Computed values

According to r2SCAN, an O atom (bonded to 2 In, 1 Ga and 1 Zn; 3.54 Å from the defect) at an O vacancy (charge 0; the missing O was bonded to 2 In and 1 Ga; nearest metals In at 1.7 Å, In at 1.8 Å, Ga at 2.4 Å, Ga at 3.5 Å and In at 3.7 Å) in amorphous InGaZnO4 (cooled at 270 K/ps) (remark: such values missed their lab check; a learned potential made the glass; includes a lasting rearrangement of the glass) has a C_Q (e²qQ/h) of ¹⁷O of 2.55 MHz and an EFG asymmetry parameter η of 0.36.